DFT results

Within OFR2, Y8Bi2Te3S3 in C2/m is found to have a near-Fermi-level density of states (DOS, window half-width ≈ 0.4 eV) of 0.420 states/eV per atom. VPd9Sn2 in P4/mmm was studied in GGA-PBEsol, where its near-Fermi-level density of states (DOS, window half-width ≈ 0.4 eV) equals 0.554 states/eV per atom, its spin polarization ratio near the Fermi energy equals 38.37 % and its maximum site-projected spin moment equals 0.967 μB. Within LDA, Cu2IrBr6 in R-3 is found to have a near-Fermi-level density of states (DOS, window half-width ≈ 0.4 eV) of 0.879 states/eV per atom, a spin polarization ratio near the Fermi energy of -17.58 % and a maximum site-projected spin moment of 0.200 μB. A neutral H interstitial in K2NbRuO6 in Fm-3m (40-atom cell) was studied in mBEEF, where its near-Fermi-level density of states (DOS, window half-width ≈ 0.4 eV) equals 0.479 states/eV per atom. Within GGA-PBEsol, Y2MnFe3Ge4 in C222 is found to have a near-Fermi-level density of states (DOS, window half-width ≈ 0.4 eV) of 0.858 states/eV per atom, a spin polarization ratio near the Fermi energy of -38.29 %, a maximum site-projected spin moment of 2.137 μB and an excess enthalpy over a mechanical mixture of I4/mmm YMn2Ge2 and I4/mmm YFe2Ge2 of 5.648 meV/atom. S on the N site (SN) (next to 4 Hf and 2 Zr) in HfZr3TiN5 in I4mm (1 in 25) was studied in HSE, where its near-Fermi-level density of states (DOS, window half-width ≈ 0.4 eV) equals 0.277 states/eV per atom. Within HSE, neutral interstitial H (H_i) in MgLaRu in P31m (27-atom cell) is found to have a near-Fermi-level density of states (DOS, window half-width ≈ 0.4 eV) of 0.400 states/eV per atom. Within GGA-PBEsol, VMo4Sn in Cmmm is found to have a near-Fermi-level density of states (DOS, window half-width ≈ 0.4 eV) of 0.928 states/eV per atom and an excess enthalpy over a mechanical mixture of Cmmm Mo5Sn and Cmmm V5Sn of -26.13 meV/atom. Within HSE12s, Co on the Cr site (CoCr) in CrPt2Pd in P4/mmm (1 in 8) is found to have a near-Fermi-level density of states (DOS, window half-width ≈ 0.4 eV) of 0.606 states/eV per atom, a spin polarization ratio near the Fermi energy of -0.90 %, a net spin magnetic moment per cell of 31.54 μB and a maximum site-projected spin moment of 3.654 μB. Within r2SCAN+SOC, LaIr2Ge2 in P4/nmm is found to have a near-Fermi-level density of states (DOS, window half-width ≈ 0.4 eV) of 0.477 states/eV per atom. Within HSE06+D3(BJ), NbWV2S8 in Pmm2 is found to have a near-Fermi-level density of states (DOS, window half-width ≈ 0.4 eV) of 0.114 states/eV per atom, a spin polarization ratio near the Fermi energy of -25.22 % and a maximum site-projected spin moment of 1.439 μB. Within HSEsol, Fe5Co in P-3m1 (remark: doubtful: the cells may be in different spin or electronic states, so their differences needn't come from the stated change) is found to have a near-Fermi-level density of states (DOS, window half-width ≈ 0.4 eV) of 0.870 states/eV per atom. Sc2FeSiSn in C2/m was studied in HSE, where its near-Fermi-level density of states (DOS, window half-width ≈ 0.4 eV) equals 0.353 states/eV per atom. Within r²SCAN, Co on the Fe site (CoFe) in FePt2Ni in P4/mmm (25% Co) is found to have a near-Fermi-level density of states (DOS, window half-width ≈ 0.4 eV) of 0.624 states/eV per atom, a spin polarization ratio near the Fermi energy of -52.39 %, a net spin magnetic moment per cell of 18.67 μB and a maximum site-projected spin moment of 3.389 μB. Within HSE, Al on the Co site (AlCo) in NbRuCo4 in F-43m (1 in 16) (remark: doubtful: the cells may be in different spin or electronic states, so their differences needn't come from the stated change) is found to have a near-Fermi-level density of states (DOS, window half-width ≈ 0.4 eV) of 0.374 states/eV per atom, a spin polarization ratio near the Fermi energy of -54.29 %, a net spin magnetic moment per cell of 31.87 μB and a maximum site-projected spin moment of 2.216 μB. Within MGGAC, Y5InGa2 in I4/mcm is found to have a near-Fermi-level density of states (DOS, window half-width ≈ 0.4 eV) of 0.724 states/eV per atom.